First-principles data

Q: What does PBEsol (partly with r2SCAN force constants) + T-matrix and Boltzmann transport give for substitutional Be on the Ga site (Be_Ga) in β-gallia (C2/m, monoclinic) (tetrahedral Ga site, charge +1, no free-carrier scattering, 1e20 defects/cm³, 300 K, relaxation-time approximation) (remark: the same calculation in r2SCAN missed its lab check on dopants that give free carriers; the defect's scattering is probably a little low)?
A: The frequency at which the cumulative κL reaches 50% of its total is 2.0 THz and the phonon mean free path at 50% cumulative thermal conductivity is 65 nm.

Task: estimate the HSE06 (partly with r2SCAN force constants) + T-matrix and Boltzmann transport result for substitutional Sr (Sr_C) in cubic diamond (carbon) (charge +1, 3 unpaired electrons, no free-carrier scattering, 1e20 defects/cm³, 300 K, relaxation-time approximation) (remark: the same calculation in r2SCAN missed its lab check on dopants that give free carriers; leaves out scattering by the defect's spin or reorientation; from a small supercell, whose images affect the defect strongly).
Answer: frequency at which the cumulative κL reaches 50% of its total 11 THz and phonon mean free path at 50% cumulative thermal conductivity 150 nm